Simulation summary

PBEsol+D3(BJ) run on As4P (space group Cm), Ge substituting for As (site 3 of 8), 1 in 24 (remark: doubtful: it includes the strain energy of another functional's geometry) finished: substitution energy E_sub = -0.02 eV
LDA run on Mg1 Pb2 (space group No. 187), Bi incorporated on the Pb sublattice (BiPb) (next to 6 Mg and 6 Pb), sublattice concentration 1/16 finished: substitution energy E_sub = 0.11 eV
MACE-MPA-0 (machine-learned potential) run on C1 Ge2 Si1 (space group No. 156), Ga incorporated on the Ge sublattice (GaGe) (next to 1 C), sublattice concentration 1/18 finished: substitution energy E_sub = 0.21 eV
rev-vdW-DF2 run on Ge2 Sc2 Te5 (space group No. 164), I incorporated on the Te sublattice (ITe) (next to 6 Ge), sublattice concentration 1/20 finished: substitution energy E_sub = 0.60 eV
r²SCAN run on Ge1 Si7 W4 (space group No. 38), Ni incorporated on the Si sublattice (NiSi) (site 1 of 5), sublattice concentration 1/21 finished: substitution energy E_sub = 1.31 eV
r²SCAN run on cubic BaF2, Y incorporated on the Ba sublattice (YBa), sublattice concentration 1/8 finished: substitution energy E_sub = 1.56 eV
PET-OMAD-S (machine-learned potential) run on Bi3 Sb1 Se1 Te5 (space group No. 1), Hg incorporated on the Sb sublattice (HgSb), sublattice concentration 1/4 (remark: doubtful: it includes the strain energy of another functional's geometry) finished: substitution energy E_sub = 0.29 eV
PBEsol run on CoAg (space group R-3m), Cd substituting for Ag, 1 in 16 finished: substitution energy E_sub = -0.21 eV
vdW-DF run on SnGeSe4 (space group P-3m1), In substituting for Sn, 1 in 4 (remark: doubtful: it includes the strain energy of another functional's geometry) finished: substitution energy E_sub = 0.30 eV
r²SCAN run on Si4 Ta1 Ti1 (space group No. 2), Ni incorporated on the Si sublattice (NiSi) (next to 4 Si, 3 Ta and 1 Ti), sublattice concentration 1/24 (remark: doubtful: it includes the strain energy of another functional's geometry) finished: substitution energy E_sub = -1.53 eV
PBE+D3(BJ) run on 1T-HfSe2 (space group No. 164), As incorporated on the Se sublattice (AsSe), sublattice concentration 1/18 (remark: doubtful) finished: substitution energy E_sub = 1.88 eV
WC run on Fe1 La1 O6 Sr2 (space group No. 148), Ba incorporated on the Sr sublattice (BaSr), sublattice concentration 1/6 (remark: doubtful: it includes the strain energy of another functional's geometry) finished: substitution energy E_sub = -0.04 eV
PBEsol run on cinnabar CdTe (space group P3121), As substituting for Te, 1 in 12 (remark: doubtful) finished: substitution energy E_sub = 1.10 eV
PBEsol+D3 run on C1 Si1 (space group No. 36), B incorporated on the C sublattice (BC) (site 1 of 2), +2% (11-20) epitaxial strain, dopant fraction 1/16 (remark: doubtful: it includes the strain energy of another functional's geometry) finished: substitution energy E_sub = 1.86 eV
PET-OMat-S (machine-learned potential) run on CdZnSe2 (space group P3m1), Te substituting for Se (next to 3 Cd and 1 Zn), 1 in 16 finished: substitution energy E_sub = 0.65 eV
LDA run on Al1 Ga1 P2 (space group No. 156), C incorporated on the P sublattice (CP) (next to 3 Al and 1 Ga), sublattice concentration 1/18 (remark: doubtful: it includes the strain energy of another functional's geometry) finished: substitution energy E_sub = 2.44 eV
PBE run on half-Heusler MnPtSb, Pb incorporated on the Sb sublattice (PbSb), sublattice concentration 1/8 finished: substitution energy E_sub = 0.89 eV
MACE-MPA-0 (machine-learned potential) run on B1 Cl2 K1 O3 Zn2 (space group No. 155), Se incorporated on the Cl sublattice (SeCl), sublattice concentration 1/8 finished: substitution energy E_sub = 2.90 eV
rSCAN run on ferroelectric LiTaO3 (space group No. 161), Pb incorporated on the Li sublattice (PbLi), sublattice concentration 1/8 (remark: doubtful: it includes the strain energy of another functional's geometry) finished: substitution energy E_sub = 5.33 eV
PET-OMat-S (machine-learned potential) run on Hg2SeTe (space group P3m1), Al substituting for Hg (next to 3 Se and 1 Te), 1 in 18 finished: substitution energy E_sub = -1.05 eV
AM05 run on Hg3 Li1 (space group No. 194), Cd incorporated on the Li sublattice (CdLi), +1.2% (0001) epitaxial strain, dopant fraction 1/6 (remark: doubtful: it includes the strain energy of another functional's geometry) finished: substitution energy E_sub = 1.46 eV
revPBE+D3(BJ) run on Al1 In1 N2 (space group No. 8), C incorporated on the N sublattice (CN) (site 4 of 6), sublattice concentration 1/18 (remark: doubtful: it includes the strain energy of another functional's geometry) finished: substitution energy E_sub = 3.84 eV
SevenNet-0+D3(BJ) (machine-learned potential) run on Li1 Na1 Nb1 O6 Ta1 (space group No. 146), Ca incorporated on the Na sublattice (CaNa), sublattice concentration 1/4 finished: substitution energy E_sub = -2.39 eV
r²SCAN run on C2 Hf1 Si1 (space group No. 186), Al incorporated on the Si sublattice (AlSi), +0.8% biaxial strain in the (0001) plane (indexed on the ordered cell), 1 in 8 finished: substitution energy E_sub = 0.70 eV
r²SCAN run on Fe1 Ni3 (space group No. 139), Pt incorporated on the Fe sublattice (PtFe), sublattice concentration 1/8 (remark: doubtful: it includes the strain energy of another functional's geometry) finished: substitution energy E_sub = 0.14 eV
MACE-MPA-0 (machine-learned potential) run on Al1 As4 Ga3 (space group No. 111), Fe incorporated on the Ga sublattice (FeGa) (site 2 of 2), -1.2% (001) epitaxial strain, dopant fraction 1/12 finished: substitution energy E_sub = 1.52 eV
r²SCAN run on LuCu5 (space group F-43m), Pd substituting for Cu (16-fold site), 1 in 20 finished: substitution energy E_sub = -1.15 eV
PBE run on NaAuF4 (space group I4/mcm), Sn substituting for Au, 1 in 4 (remark: doubtful) finished: substitution energy E_sub = -4.98 eV
PET-OMat-S (machine-learned potential) run on hexagonal GaTe (space group No. 194), Ge incorporated on the Ga sublattice (GeGa), sublattice concentration 1/16 (remark: doubtful: it includes the strain energy of another functional's geometry) finished: substitution energy E_sub = 1.01 eV
AM05 run on BaHfAl4 (space group F-43m), Ti substituting for Hf, 1 in 4 (remark: doubtful: it includes the strain energy of another functional's geometry) finished: substitution energy E_sub = 0.42 eV
MACE-MPA-0 (machine-learned potential) run on BAs, C substituting for As in a sheet, 1 in 16 finished: substitution energy E_sub = 0.38 eV
PBE run on Mg2 S3 Se3 Sn1 Zn3 (space group No. 157), As incorporated on the Se sublattice (AsSe), sublattice concentration 1/9 finished: substitution energy E_sub = 1.33 eV